## the aqueous cleavage of the Si-N bond of Si(OSiH3)2(NH2)-NHSiH3 (a cluster model of silicon oxynitride) by HF2⁻ with NH4⁺, 3 further explicit waters, etchant at 1 mol/L, its parts already together, associative path
ωB97M-V/C-PCM//B3LYP-D4 results
remark: this method missed its lab check
Gibbs energy of the third intermediate relative to the separated reactants (adduct, 25 °C): -22.3 kJ/mol
Gibbs energy of the fourth transition state relative to the separated reactants (Si-N breaks, 25 °C): -0.4 kJ/mol
Gibbs energy of the product complex relative to the separated reactants (25 °C): -40.7 kJ/mol

## WOF₄ on the Si-terminated (112) surface of tetragonal WSi₂ bearing 3.2 N(CH₃)₂ species per nm², periodic surface cell of 1.24 square nanometres
r2SCAN+rVV10//rev-vdW-DF2 results
remark: the same calculation in rev-vdW-DF2 missed its lab check on clean surfaces
adsorption energy (negative if bound): -1.01 eV
change in adsorption energy from the clean surface (positive if weaker): -0.38 eV

## anatase-phase TiO₂ with 1 In substituted for Ti and 1 Li inserted interstitially in a cell of 16 formula units, most stable of the configurations tested, unstressed, P1 space group, axes in the ideal anatase setting with a ≤ b
PBEsol results
remark: not checked against measurements; functionals give different space groups
lattice constant a: 3.795 Å
lattice constant b: 3.811 Å
lattice constant c: 9.606 Å
volume per formula unit: 34.74 Å³

## exchange reaction IrCl₃(g) + SiH₂Cl₂(g) → IrHCl₂(g) + SiHCl₃(g)
ωB97X-D3(BJ) results
Ir-Cl distance (reacting bond in the first reactant): 2.18 Å
Ir-Cl Mayer bond order (reacting bond in the first reactant): 1.14
Hirshfeld charge on the Ir in the first reactant: 0.28 e
Si-H distance (reacting bond in the second reactant): 1.47 Å
Si-H Mayer bond order (reacting bond in the second reactant): 0.94
Hirshfeld charge on the Si in the second reactant: 0.35 e

## gaseous Ni(OH)(iPr-amd), name: (N,N'-diisopropylacetamidinato)(hydroxo)nickel
ωB97M-V//ωB97X-D3(BJ) results
N 2p share of the orbital emptied by vertical ionization: 78 %
C 2p share of the orbital emptied by vertical ionization: 7 %
Ni 3d share of the orbital emptied by vertical ionization: 6 %
root-mean-square radius of the orbital emptied by vertical ionization: 1.9 Å

## reaction Ru(PhEt)(chd)* + O* → Ru(cyclo[CH2CHCHCHCHCH])(PhEt)* + OH* on Ru(0001), PhEt: ethylbenzene, chd: 1,3-cyclohexadiene
harmonic transition-state theory on RPBE//rev-vdW-DF2 results
remark: an adsorbate's ring lies on the surface, and has nearly left its metal
log10 of the backward rate constant in s⁻¹ (300 °C, per site at unit coverages): -5.3

## unfunctionalized TiN(100), ordered monolayer of the alcohol C12H26O (R-OH → RO* + ½ H2, R = dodecyl)
optB88-vdW on rev-vdW-DF2 geometries results
remark: this kind of calculation missed its lab check
packing density with the lowest energy per molecule (out of 3.2, 3.74 and 4.48): 3.74 molecules/nm²

## SiF₂/Pt(111)
RPBE//rev-vdW-DF2 results
remark: the same calculation in rev-vdW-DF2 missed its lab check on binding energies
harmonic free energy of adsorption at 10 Pa (200 °C): -1.45 eV
harmonic free energy of adsorption at 10 Pa (300 °C): -1.19 eV
harmonic free energy of adsorption at 10 Pa (400 °C): -0.94 eV